Calculated properties

We ran WC on Ta₅TiN₃ (Cm) and found that its mean density of states in a window of roughly ±0.2 eV centred on E_F is 0.312 states/eV per atom. We ran rev-vdW-DF2 on Ge₂SbGaTe₅ (P3m1) (under biaxial strain of -1.5% in the (0001) plane) and found that its mean density of states in a window of roughly ±0.2 eV centred on E_F is 0.338 states/eV per atom, its strain energy per atom is 2.972 meV/atom and its average in-plane stress (tensile positive) is -1.095 GPa. When Pt₄GeSi (P-6m2) (pressurized to 6 GPa) is calculated with PBE, the mean density of states in a window of roughly ±0.2 eV centred on E_F is 0.461 states/eV per atom. When Pb₂HfNbO₆ (P4/mmm) is calculated with r2SCAN, the mean density of states in a window of roughly ±0.2 eV centred on E_F is 0.381 states/eV per atom.